{"compound": "tetragonal HfIrGa5", "space_group": "P4/mmm", "method": "r2SCAN", "average DOS within approximately ±0.2 eV of the Fermi level [states/eV per atom]": 0.342}
{"compound": "tetragonal FePt6Cu", "space_group": "P4/mmm", "method": "PBEsol", "average DOS within approximately ±0.2 eV of the Fermi level [states/eV per atom]": 0.875, "spin polarization near EF [%]": -10.15, "max. atomic spin moment ms [Bohr magnetons]": 3.135, "orbital moment of the most magnetic element [Bohr magnetons]": 0.038, "arithmetic mean of the Voigt and Reuss shear moduli [GPa]": 93.92, "isotropic Young's modulus in the Voigt–Reuss–Hill (VRH) scheme [GPa]": 251.4}
{"compound": "NiZn7", "space_group": "Fm-3m", "system": "-3.6% biaxial strain in the (111) plane", "method": "r2SCAN-L", "average DOS within approximately ±0.2 eV of the Fermi level [states/eV per atom]": 0.290}
{"compound": "tetragonal AuZrP2", "space_group": "P4/nmm", "method": "SCAN", "average DOS within approximately ±0.2 eV of the Fermi level [states/eV per atom]": 0.354}
{"compound": "triclinic AuSe2Br6", "space_group": "P-1", "system": "at a pressure of 2 GPa", "method": "MS-B86bl", "average DOS within approximately ±0.2 eV of the Fermi level [states/eV per atom]": 0.302}
{"compound": "tetragonal W3Pd2", "space_group": "I4/mmm", "system": "+3% (110) biaxial strain", "method": "HSE06", "average DOS within approximately ±0.2 eV of the Fermi level [states/eV per atom]": 0.609, "avg. in-plane stress (+ = tension) [GPa]": 2.382}
{"compound": "tetragonal Co2PtTiSi2", "space_group": "P-4m2", "system": "cell parameters taken from Co2PtNiSi2", "method": "rSCAN", "average DOS within approximately ±0.2 eV of the Fermi level [states/eV per atom]": 0.828}
{"compound": "tetragonal CoPd2Zn", "space_group": "P4mm", "system": "-0.75% (001) biaxial strain", "method": "r2SCAN", "average DOS within approximately ±0.2 eV of the Fermi level [states/eV per atom]": 0.491, "avg. Fermi velocity vF [10⁵ m/s]": 4.676, "spin polarization near EF [%]": -24.27, "max. atomic spin moment ms [Bohr magnetons]": 1.948, "orbital moment of the most magnetic element [Bohr magnetons]": 0.093, "E(ε) − E(0) [meV per atom]": 0.905}